DFT results

We ran PBEsol on r2SCAN geometries on vacancy-mediated migration of Bi in cubic Mo$_{3}$Al [Pm-3n] (replacing molybdenum, with a molybdenum-site vacancy as its partner) (remark: not checked against measurements; an upper bound; activation energies built on it missed their lab check) and found that its migration barrier (in all three dimensions) is 4.41 eV and its top of the highest hop in which the guest moves (above the lowest guest-vacancy pair) is 3.31 eV.
When vacancy-mediated migration of Pd in cubic zirconium(IV) carbide [Fm-3m] (replacing zirconium, with a zirconium-site vacancy as its partner) is calculated with PBEsol on r2SCAN geometries (remark: not checked against measurements; a lower path may be missing; activation energies built on it missed their lab check), the migration barrier (in all three dimensions) is 5.10 eV and the top of the highest hop in which the guest moves (above the lowest guest-vacancy pair) is 5.09 eV.
We ran r2SCAN on vacancy-mediated migration of Ni in orthorhombic titanium disilicide [Cmcm] (on the Si site, paired with a V_Si, axes a < c < b) (remark: not checked against measurements; activation energies built on it missed their lab check) and found that its migration barrier (within the (010) plane) is 1.40 eV, its upper bound on the migration barrier (in all three dimensions) is 2.40 eV and its top of the highest hop in which the guest moves (above the lowest guest-vacancy pair) is 1.40 eV.
We ran PBEsol on r2SCAN geometries on interstitial Pd (Pd$_\text{i}$) diffusion in orthorhombic zirconium disilicide [Cmcm] (axis convention c < a < b) (remark: not checked against measurements) and found that its migration barrier (within the (010) plane) is 2.42 eV, its upper bound on the migration barrier (in all three dimensions) is 5.19 eV and its solution energy at the highest saddle (against bulk Pd) is 2.27 eV.
We ran r2SCAN on vacancy-mediated migration of Ir in hexagonal niobium diboride [P6/mmm] (replacing niobium, with a niobium-site vacancy as its partner) (remark: not checked against measurements; the ideal crystal is unstable in this method; an upper bound; activation energies built on it missed their lab check) and found that its migration barrier (within the (001) plane) is 4.50 eV, its upper bound on the migration barrier (in all three dimensions) is 7.60 eV and its top of the highest hop in which the guest moves (above the lowest guest-vacancy pair) is 1.49 eV.
When vacancy-mediated migration of Sn in cubic rhodium aluminide [Pm-3m] (replacing aluminum, with an aluminum-site vacancy as its partner) is calculated with optB86b-vdW on r2SCAN geometries (remark: not checked against measurements; activation energies built on it missed their lab check), the migration barrier (in all three dimensions) is 2.10 eV and the top of the highest hop in which the guest moves (above the lowest guest-vacancy pair) is 2.10 eV.
When diffusion of the interstitial F along the Σ11 (113)[1-10] symmetric tilt grain boundary in fluorite CoSi2 is calculated with PBEsol (remark: not checked against measurements; some host atoms leave their sites in the lowest form; not relaxed in its magnetic state), the migration barrier (along [1-10]) is 2.31 eV, the migration barrier in the easiest direction minus the bulk's is 0.84 eV and the migration barrier in the easiest direction minus the bulk's, plus the segregation energy is -0.90 eV.
We ran r2SCAN on vacancy-mediated migration of Au in cubic RuTi [Pm-3m] (replacing titanium, with a titanium-site vacancy as its partner) (remark: not checked against measurements; an upper bound; activation energies built on it missed their lab check) and found that its migration barrier (in all three dimensions) is 2.55 eV and its top of the highest hop in which the guest moves (above the lowest guest-vacancy pair) is 2.50 eV.
When W migration by the interstitial mechanism in IrSi [Pnma] (axes b < a < c) is calculated with optB86b-vdW on r2SCAN geometries (remark: not checked against measurements), the migration barrier (along [010]) is 1.52 eV, the migration barrier (within the (100) plane) is 1.52 eV, the migration barrier (in all three dimensions) is 1.57 eV and the solution energy at the highest saddle (against bulk W) is 4.76 eV.
We ran PBEsol on interstitial S (S$_\text{i}$) diffusion in θ-aluminum(III) oxide [C2/m] (path: the lowest for long-range travel along one line, charge 0) (remark: not checked against measurements) and found that its migration barrier is 0.18 eV, its migration volume (positive if pressure raises the barrier) is 1.9 Å³, its slope of the migration barrier with tensile biaxial strain in the (001) plane is 57 meV/% and its slope of the migration barrier with tensile strain under uniaxial stress along [100] is 22 meV/%.
We ran PBEsol on diffusion of the pair of substitutional S and a vacancy on Ir sites along the Σ5 (310)[001] symmetric tilt grain boundary in CsCl-type IrAl (remark: not checked against measurements; a path might leave an antisite behind; a lower path may exist) and found that its migration barrier (along [1-30]) is 5.10 eV, its migration barrier in the easiest direction minus the bulk's is -2.00 eV and its migration barrier in the easiest direction minus the bulk's, plus the segregation energy is -3.29 eV.
We ran r2SCAN on vacancy-mediated migration of Re in hexagonal niobium disilicide [P6$_{2}$22] (replacing niobium, with a niobium-site vacancy as its partner) (remark: not checked against measurements; activation energies built on it missed their lab check) and found that its migration barrier (along [001]) is 5.35 eV, its upper bound on the migration barrier (in all three dimensions) is 5.51 eV and its top of the highest hop in which the guest moves (above the lowest guest-vacancy pair) is 5.35 eV.